Simulation summary

| Compound | Symmetry | Case | Method | Result |
|---|---|---|---|---|
| Y4ScIn | P21/m | - | r2SCAN | on-site magnetic moment m_Sc 0.22 μB |
| InSbI4 | C2/m | - | r2SCAN+rVV10 | ΔH_f -0.4 eV/atom |
| NaOsCl5 | C2/c | 189Os Mössbauer parameters | r2SCAN+rVV10 | osmium isomer shift δ_IS (rel. to Ir-189 source) 1.00 mm/s |
| Zr2NiIr | Amm2 | - | r2SCAN | plasma frequency 4.17 eV; Fermi-surface rms average of v_F 3.89 ×10⁵ m/s; product of electrical resistivity ρ and carrier mean free path λ 12.0 ×10⁻¹⁶ Ω m²; smallest intraband plasma frequency 3.54 eV; ω_p,max 4.60 eV; ρ_0λ along the best axis 10.1 ×10⁻¹⁶ Ω m² |
| Cs2Ag2ThSe4 | C2/m | - | r2SCAN+rVV10 shifted to the HSE06 gap | refractive index at 589 nm normal to the ab plane 2.48; refractive index n along [010] at λ = 589 nm 2.64; index of refraction for a-polarized light (589 nm) 2.70 |
| BaIrP | Cmce | - | r2SCAN | calculated band gap 0.0 eV |
| Nb8V2Mo | C2/m | - | r2SCAN | average volume of niobium atoms by Bader partitioning 17.6 Å^3; average volume of vanadium atoms by Bader partitioning 13.9 Å^3; average volume of molybdenum atoms by Bader partitioning 19.3 Å^3 |
| Ca2LaNi4In2 | C2/m | - | r2SCAN | 450 nm reflectance 53 %; 550 nm reflectance 55 %; 633 nm reflectance 57 %; 650 nm reflectance 56 % |
| HfAsSe | Immm | - | r2SCAN | unscreened Drude plasma energy 1.51 eV; smallest principal Drude plasma energy ħω_p 0.87 eV; lowest plasmon energy 20.27 eV; fraction of incident sunlight absorbed by an opaque specimen 56 %; visible light transmission (VLT) through a 10 nm film 36 %; width of the energy range where the principal components of Re ε differ in sign 0.59 eV |
| pyrophanite (MnTiO3) | R-3 | - | r2SCAN+U | splitting between the top valence band and the next same-spin band 0.11 eV |
| V2Pd4Au3 | C2/m | - | r2SCAN | net spin moment 0.0 μB/atom |
| MgZr3Ru2 | P4/mmm | - | r2SCAN | second-order elastic constant C11 263 GPa; second-order elastic constant C12 78.4 GPa; second-order elastic constant C13 86.7 GPa; second-order elastic constant C33 143 GPa; second-order elastic constant C44 65.0 GPa; second-order elastic constant C66 65.0 GPa |